Computed values

AmPO4 (P21/c)
functional: DFT (r2SCAN)
width of the fully spin-polarized energy window below the VBM: 1.89 eV
energy of the other spin channel's band edge above the conduction band minimum: 2.59 eV

Ni2Ti4As3 (Amm2)
functional: DFT (r2SCAN)
ΔH_f: -0.9 eV/atom

Ga5IrSc3 (P-62m)
functional: DFT (r2SCAN)
elastic stiffness C11: 187 GPa
elastic stiffness C12: 57.7 GPa
elastic stiffness C13: 76.7 GPa
elastic stiffness C33: 199 GPa
elastic stiffness C44: 86.5 GPa

PuP4O12 (P-1)
functional: DFT (r2SCAN)
nearest-neighbour P–O distance: 1.48 Å
nearest-neighbour Pu–O distance: 2.29 Å